Calculated properties

crystal & symmetry & case & method & remark & isotropic component of the ¹⁷⁷Hf hyperfine tensor [MHz] & axial part (A∥ − A$_{iso}$)/2 of the ¹⁷⁷Hf hyperfine tensor [MHz] \\
\hline
hafnium zirconate (HfZrO$_{4}$) & Pc & tantalum substitutional on hafnium neighboring an oxygen monovacancy, polar orthorhombic phase, Hf and Zr in alternate (001) planes, charge 0, spin 1/2, on the O site with 2 Hf and 2 Zr at a mean 2.19 Å, about C1 symmetry, nucleus: Hf with 7 O at 2.04 to 2.25 Å, 3.51 Å from the atom with the most spin & DD-PBE0 on HSE06 geometries & hardly checked against measurements for such a metal; the isotropic part lacks core polarization & 16.5 & 0.57 \\
HfO2 & Pca21 & La on Hf's site next to La on Hf's site, charge -1, spin 1/2, about C1 symmetry, nucleus: Hf with 7 O at 1.99 to 2.23 Å, 2.2 Å from the atom with the most spin & PBEsol on HSE06 geometries & this charge is never the stable one; the defect's images may have set the spin's place; the electron may be partly the host's own; the isotropic part lacks core polarization & -18.2 & -0.44 \\
corundum (aluminum(III) oxide) & - & hafnium substitutional on aluminum neighboring an yttrium substitutional on aluminum, charge 0, spin 1/2, about C3 symmetry, nucleus: Hf with 6 O at 2.04 to 2.14 Å, part of the defect and with the most spin & HSE06 hybrid DFT & hardly checked against measurements for such a metal; the orbital term is left out, and may be large; the isotropic part lacks core polarization & 33.2 & 8.21 \\
aluminium nitride (AlN) & - & hafnium substitutional on aluminum neighboring an aluminum monovacancy, charge -1, spin 1/2, about C1 symmetry, nucleus: Hf with 5 N at 1.93 to 2.54 Å, part of the defect, 4.3 Å from the atom with the most spin & DD-PBE0 on HSE06 geometries & the isotropic part lacks core polarization & -0.33 & 0.13 \\
alpha-quartz germanium(IV) oxide & - & hafnium substitutional on germanium neighboring an oxygen monovacancy, charge +1, spin 1/2, about C1 symmetry, nucleus: Hf with 5 O at 1.88 to 2.40 Å, part of the defect, 4.49 Å from the atom with the most spin & HSE06 hybrid DFT & this charge is never the stable one; the isotropic part lacks core polarization & 0.11 & 0.02 \\
β-Ga2O3 & C2/m & Hf on Ga's site next to Mg on Ga's site, charge +1, spin 1/2, on the Ga site with 6 O at a mean 2.00 Å and the Ga site with 6 O at a mean 2.00 Å, about C1 symmetry, nucleus: Hf with 6 O at 1.97 to 2.18 Å, part of the defect, 4.8 Å from the atom with the most spin & PBEsol on HSE06 geometries & the isotropic part lacks core polarization & -0.39 & 0.00 \\
hafnium(IV) silicate (HfSiO$_{4}$) & I4$_{1}$/amd & titanium substitutional on hafnium neighboring a silicon monovacancy, charge -3, spin 1/2, about Cs symmetry, nucleus: Hf with 8 O at 2.05 to 2.27 Å, 2.05 Å from the atom with the most spin & HSE06 hybrid DFT & the isotropic part lacks core polarization & -9.74 & 2.50 \\
beta-trisilicon tetranitride & - & hafnium substitutional on silicon neighboring an oxygen substitutional on nitrogen, charge 0, spin 1/2, on the N site with 3 Si at a mean 1.73 Å, about Cs symmetry, nucleus: Hf with 4 N at 1.99 to 2.61 Å and 1 O at 2.08 Å, part of the defect and with the most spin & DD-PBE0 on HSE06 geometries & hardly checked against measurements for such a metal; this charge is never the stable one; the orbital term is left out, and may be large; the isotropic part lacks core polarization & -1.85 & 13.0 \\